First-principles data

Within r2SCAN+U, Mg7NiO8 (P4/mmm) is found to have a total magnetic moment per atom of 0.00 μ_B/atom.